Simulation summary

Within r²SCAN+rVV10, a surface O atom (bonded to 3 Hf, and to Hf of the adsorbate; 1.1 Å below the adsorbate-free surface's top heavy atom) beside the adsorbed product of the step O-H* + HfCp(NMe2)3 → O-Hf(C5H5)(NMe2)2* + HNMe2 on hydroxylated monoclinic HfO2(-111), with 2.3 terminal OH and 2.3 bridging OH per nm² (coverage 0.76 per nm²) (remark: the product may have lower forms) is found to have an O-Hf bond length (min) of 2.21 Å, a longest O–Hf bond length of 2.30 Å and a bond length between surface O and adsorbate Hf of 2.20 Å.